amorphous indium gallium zinc oxide with an atomic ratio of In:Ga:Zn = 1:3:2, O atom (bonded to 1 In, 1 Ga and 1 Zn; 2.97 Å from the defect) at an O vacancy holding one H (charge -1; as H on metal; the missing O was bonded to 2 In, 1 Ga and 1 Zn; nearest metals Ga at 2.1 Å, In at 2.2 Å, Zn at 2.2 Å, In at 2.4 Å and Zn at 3.2 Å) by HSE06 on r²SCAN geometries (remark: such values missed their lab check; a learned potential made the glass; it may ionize in a larger cell; metals trap two of the electrons, and in HSE06 such forms are almost never as stable as charge +1) → quadrupole coupling C_Q of ¹⁷O 4.65 MHz
amorphous In-Ga oxide (In:Ga = 1:5), O atom (bonded to 1 In and 2 Ga at 1.81 to 2.31 Å), defect-free, quenched sample 6 by r²SCAN with semicore states (remark: such values missed their lab check; a learned potential made the glass) → quadrupole coupling C_Q of ¹⁷O 4.92 MHz
amorphous indium gallium zinc oxide with an atomic ratio of In:Ga:Zn = 2:3:1, O atom (bonded to 1 In and 2 Ga; 3.18 Å from the defect) at an O vacancy (charge 0; the missing O was bonded to 3 In; nearest metals In at 1.4 Å, In at 2.1 Å, In at 2.2 Å, Ga at 3.1 Å and Zn at 3.3 Å) by LAK on r²SCAN geometries (remark: such values missed their lab check; a learned potential made the glass) → quadrupole coupling C_Q of ¹⁷O 5.64 MHz
amorphous In-Ga oxide (In:Ga = 2:1), O atom (bonded to 3 In and 1 Ga; 2.67 Å from the defect) at interstitial H (charge -1; as H on metal; nearest metals In at 2.0 Å, In at 2.0 Å, Ga at 3.0 Å, Ga at 3.2 Å and In at 3.5 Å) by LAK on r²SCAN geometries (remark: such values missed their lab check; a learned potential made the glass; usually not the lowest form at this charge; includes a lasting rearrangement of the glass) → quadrupole coupling C_Q of ¹⁷O 3.96 MHz
amorphous InGaZnO4 (cooled at 3 K/ps), O atom (bonded to 1 In, 1 Ga and 1 Zn; 3.64 Å from the defect) at an O vacancy (charge +2; the missing O was bonded to 2 In and 2 Zn; nearest metals Zn at 2.1 Å, In at 2.2 Å, In at 2.3 Å, Zn at 2.5 Å and Ga at 2.7 Å) by LAK on r²SCAN geometries (remark: such values missed their lab check; a learned potential made the glass; includes a lasting rearrangement of the glass) → quadrupole coupling C_Q of ¹⁷O 3.42 MHz
amorphous indium-gallium oxide (1:1 In:Ga), O atom (of a hydroxyl; neighbours In at 2.18 Å (which has 4 O), In at 2.24 Å (6 O), Ga at 2.24 Å (5 O); H at 0.976 Å; 0.98 Å from the defect) at interstitial H (charge -1; as a hydroxyl; nearest metals In at 2.4 Å, Ga at 2.6 Å, In at 2.8 Å, Ga at 3.1 Å and Ga at 3.3 Å) by LAK on r²SCAN geometries (remark: such values missed their lab check; a learned potential made the glass; metals trap two of the electrons, and in HSE06 such forms are almost never as stable as charge +1) → quadrupole coupling C_Q of ¹⁷O -5.96 MHz, field-gradient asymmetry η 0.47
amorphous In-Ga-Zn oxide (In:Ga:Zn = 1:4:1), O atom (bonded to 2 Ga and 2 Zn; 3.64 Å from the defect) at an O vacancy (charge +2; the missing O was bonded to 1 In and 3 Ga; nearest metals Ga at 2.1 Å, Ga at 2.2 Å, Ga at 2.3 Å, In at 2.5 Å and Ga at 3.1 Å) by HSE06 on r²SCAN geometries (remark: such values missed their lab check; a learned potential made the glass; includes a lasting rearrangement of the glass) → quadrupole coupling C_Q of ¹⁷O -2.49 MHz
amorphous In-Zn oxide (In:Zn = 1:1), O atom (bonded to 1 In and 2 Zn; 3.52 Å from the defect) at an O vacancy (charge 0; the missing O was bonded to 1 In and 2 Zn; nearest metals In at 1.2 Å, Zn at 1.8 Å, Zn at 1.8 Å, In at 3.4 Å and Zn at 3.5 Å) by DFT-r2SCAN (remark: such values missed their lab check; a learned potential made the glass) → quadrupole coupling C_Q of ¹⁷O 4.00 MHz, field-gradient asymmetry η 0.50